{"compound": "(001) Ti2Ag surface", "space_group": "I4/mmm, #139", "system": "12.1 Å film", "method": "PBE", "N(E) within ~0.2 eV of E_F [states/eV per atom]": 1.692}
{"compound": "TiSnS4", "space_group": "P2/m, #10", "method": "LDA", "N(E) within ~0.2 eV of E_F [states/eV per atom]": 0.201}
{"compound": "WMoTe4", "space_group": "Pmn21, #31", "system": "two-dimensional crystal, 2 layers", "method": "LDA", "N(E) within ~0.2 eV of E_F [states/eV per atom]": 0.239}
{"compound": "(010) WTiO4 surface", "space_group": "Cmmm, #65", "system": "10.3 Å film", "method": "optB88-vdW", "N(E) within ~0.2 eV of E_F [states/eV per atom]": 0.739}
{"compound": "(001) Ta2NbGe6 surface", "space_group": "C222, #21", "system": "6.8 Å film", "method": "PBE", "N(E) within ~0.2 eV of E_F [states/eV per atom]": 0.956}
{"compound": "(010) ZrTiSiGe surface", "space_group": "P21/m, #11", "system": "5.6 Å film", "method": "PBE", "remark": "doubtful", "N(E) within ~0.2 eV of E_F [states/eV per atom]": 0.416}
{"compound": "alpha-NiS", "space_group": "P63/mmc", "method": "vdW-DF-C09", "N(E) within ~0.2 eV of E_F [states/eV per atom]": 0.640}
{"compound": "HfZrS2Te2", "space_group": "Pm, #6", "system": "two-dimensional crystal, 2 layers", "method": "LDA", "N(E) within ~0.2 eV of E_F [states/eV per atom]": 0.216}
{"compound": "NiAs-type PtPb", "method": "PBE", "N(E) within ~0.2 eV of E_F [states/eV per atom]": 0.442, "avg. Fermi velocity v_F [10⁵ m/s]": 8.637}
{"compound": "TiSnSe2Te2", "space_group": "Pm, #6", "system": "two-dimensional crystal, 2 layers", "method": "r2SCAN+D3(BJ)", "N(E) within ~0.2 eV of E_F [states/eV per atom]": 0.196}
{"compound": "(010) VW3Si8 surface", "space_group": "Immm, #71", "system": "11.8 Å film", "method": "rev-vdW-DF2", "N(E) within ~0.2 eV of E_F [states/eV per atom]": 0.569}
{"compound": "CuSn4", "space_group": "Ccce, #68", "method": "PBE", "N(E) within ~0.2 eV of E_F [states/eV per atom]": 0.427}
{"compound": "(100) Ni2PI surface", "space_group": "Pmn21, #31", "system": "3.5 Å film", "method": "PBE", "N(E) within ~0.2 eV of E_F [states/eV per atom]": 0.620}
{"compound": "(10-10) NbTa2O6 surface", "space_group": "P-3m1, #164", "system": "12.6 Å film", "method": "r²SCAN", "N(E) within ~0.2 eV of E_F [states/eV per atom]": 0.274}
{"compound": "orthorhombic CuS", "space_group": "Cmcm", "system": "(001) surface, 5.5 Å film", "method": "PBE", "N(E) within ~0.2 eV of E_F [states/eV per atom]": 0.649}
{"compound": "(110) B1 InN surface", "system": "6.6 Å film", "method": "PBE+D4", "N(E) within ~0.2 eV of E_F [states/eV per atom]": 0.185}